Formula & Symmetry & Functional & Result \\
\hline
α-quartz-type AlO4P (01-12) & - & r2SCAN meta-GGA & surface energy per unit area 1.0 J/m2 \\
Ba2CrMn2O2P2 & I4/mmm & r2SCAN meta-GGA & shear modulus μ 52 GPa; Young's modulus 126 GPa \\
CuScSrTe3 & Cmcm & r2SCAN+rVV10 & V/N 28 A^3/atom \\
TiCN2 & P2/c & r2SCAN meta-GGA & mass density 3.60 g/cm^3; energy relative to competing phases 445 meV atom⁻¹; atomisation energy per atom 6.02 eV/atom; density of states at the Fermi level 0.33 per eV per atom \\